DFT results

crystal; space group; system; theory; remark; result
B2F2O3Sn; P31m; substitutional Al impurity at the Sn site (AlSn), 1/8 substitution; rVV10; -; energy of substitution -0.02 eV
IrLa3O7; Cmcm; -; BLYP; -; "DOS within ~0.4 eV of E_F 0.434 states/eV per atom; spin polarization ratio near the Fermi energy -29.51 %; highest spin moment of any atom 0.844 Bohr magnetons"
CaCoRuSi2; I-4m2; substitutional Pt impurity at the Co site (PtCo), 1/5 substitution; r2SCAN-L; doubtful: it includes the strain energy of another functional's geometry; energy of substitution -1.20 eV
TaRh2Al; I4/mmm; neutral Al vacancy, 32-atom cell, from the pure elements; PET-OMat-S (machine-learned potential); -; formation energy 2.13 eV
PtSbAs; P21/c; (100) surface, 12.5 Å film; r²SCAN; -; surface energy per unit area 0.86 J m⁻²
scheelite-type SrMoO4; I41/a; Pd substituting for Mo, 1 in 4; r²SCAN; -; calculated E_LUMO − E_HOMO 1.112 eV
hexagonal NNi3; -; (11-20) face, slab thickness = 9.1 Å; r2SCAN+rVV10; -; workfunction 4.62 eV
CuF3Rb; -; (100)-oriented film, thickness ~12 Å, H replacing the outermost F atoms; PBEsol; -; DOS within ~0.2 eV of E_F 0.247 states/eV per atom
FeMgO6Sn2; R3; neutral Sn self-interstitial (Sn(i)), 40-atom simulation cell; r²SCAN; -; largest host-atom relaxation distance 1.460 Å
rock salt InN; Fm-3m; substitutional Pd impurity at the In site (PdIn), 1/16 substitution; TM; -; calculated E_LUMO − E_HOMO 0.000 eV
Al2La2Se; R-3m; (10-11) face, slab thickness = 14.9 Å; r2SCAN+D4; -; workfunction 2.67 eV
Pb5S2SeTe2; C2/m; neutral Te vacancy defect (VTe), 30-atom supercell, referenced to the pure elements; r²SCAN; doubtful; formation energy 1.96 eV
GeSi3Sn4; R3m; neutral Si vacancy defect (VSi) (next to 3 Ge and 1 Si), 32-atom supercell, referenced to the pure elements; LDA; -; formation energy 1.82 eV
BiMnO4; I4_1/amd; (110) face, slab thickness = 7.7 Å; r2SCAN+rVV10; -; workfunction 6.02 eV
Cu4ZrSnS6; Cm; -; PBEsol; doubtful: it relaxed to a cell whose proportions differ from the given one's by over 8%; formation energy per atom -0.59 eV/atom
BiCa2K2Sb; P4mm; substitutional As impurity at the Bi site (AsBi), 1/4 substitution; optB88-vdW; -; "calculated max. energy gap near E_F 1.249 eV; calculated E_LUMO − E_HOMO 1.249 eV"